α-titanium, at 2 GPa by PET-MAD-S 1.6 (machine-learned potential) → ΔH relative to P6/mmm 25.43 meV per atom